Formula & Space group & System & Theory & Remark & Result \\
\hline
Ir5 Sb5 Ta4 & I$\bar{4}$ & - & r²SCAN & - & powder d 1.85 pm/V; largest d with pump and harmonic polarised alike 2.52 pm/V \\
As1 Cr1 Ti1 & P$\bar{6}$2m & - & r²SCAN & - & Curie Weiss temperature 278 K \\
strontium gallate (SrGa$_2$O$_4$) & P2$_1$/c & p-type carriers & r²SCAN+SOC & The holes are so heavy that they may hop rather than move in bands, which the calculation assumes & highest power factor over relaxation time (900 K) 4.8 ×10¹⁰ W/(m K² s) \\
GaAl4Sb5 & Imm2 & - & HSE06+SOC & - & undoped Seebeck coefficient (600 K) -220 μV/K \\
C$_{18}$H$_{12}$F$_4$ & P$\bar{1}$ & - & r²SCAN+rVV10 shifted to the HSE06 gap & - & refractive index at 589 nm 2.74 \\
Ag1 Ba1 P1 & P6$_3$/mmc & - & HSE06+SOC & - & undoped Seebeck coefficient (c, 600 K) 3 μV/K; undoped Seebeck coefficient (c, 900 K) 34 μV/K \\
Cd2 S1 Te1 & R3m & - & r²SCAN+rVV10 & - & rms displacement along one axis at 298 K (Cd) 0.156 Å; rms displacement along one axis at 298 K (Te) 0.147 Å; rms displacement along one axis at 298 K (S) 0.129 Å \\
Al5 Ir1 La1 Rh1 & Imm2 & 193Ir Mössbauer spectroscopy & r²SCAN & - & quadrupole splitting (Ir) 0.27 mm/s; field gradient Vzz (Ir) 1.74 ×10²¹ V/m²; field gradient's asymmetry (Ir) 0.31 \\
Au4 Ni1 & C2/m & - & r²SCAN & - & volume 16.3 Å³/atom \\
Ir2FeAl & P4/mmm & - & r²SCAN & - & field gradient Vzz (Ir) 1.35 ×10²¹ V/m²; field gradient's asymmetry (Ir) 0.00; quadrupole coupling size (Ir) 26.6 MHz; highest NQR line (Ir) 13.3 MHz \\
Br2 F4 Ir1 Rb2 & I4/mmm & - & r²SCAN & - & field gradient Vzz (Ir) -41.2 ×10²¹ V/m²; field gradient's asymmetry (Ir) 0.00 \\
Ba8IrPt2Au & Cmmm & 197Au Mössbauer spectrum & r²SCAN & - & quadrupole splitting (Au) 1.28 mm/s; field gradient Vzz (Au) 11.6 ×10²¹ V/m²; field gradient's asymmetry (Au) 0.48 \\